HSE06 hybrid DFT run on GeS (space group Pmma, no. 51) finished: calculated monolayer bandgap E_g = 0.97 eV
HSE06 hybrid DFT run on LaNI (space group C2/m, no. 12) finished: calculated monolayer bandgap E_g = 1.31 eV
r2SCAN+rVV10 run on AlSe (space group C2/m) finished: calculated monolayer bandgap E_g = 1.92 eV, calculated lowest single-layer direct bandgap = 3.04 eV
HSE06 hybrid DFT run on ZrTeS (space group P3m1, no. 156) finished: calculated monolayer bandgap E_g = 0.43 eV